Task: estimate the r²SCAN result for cubic AlPdV₆ (Pm3̄, No. 200).
Answer: states at the Fermi level 1.02 per eV per atom

Task: estimate the r²SCAN+rVV10 result for monoclinic PuRbBrCl₃ (C2/m, No. 12).
Answer: nearest neighbours (Pu–Cl) 2.68 Å, nearest neighbours (Pu–Br) 2.94 Å and nearest neighbours (Rb–Cl) 3.19 Å

Q: What does r²SCAN give for orthorhombic Sn₃Co₂Mn (Cmmm, No. 65)?
A: The states at the Fermi level is 0.32 per eV per atom.

Q: What does r²SCAN+rVV10 give for Y2Te5O13 (P-1)?
A: The nearest neighbours (Te–O) is 1.86 Å and the nearest neighbours (Y–O) is 2.20 Å.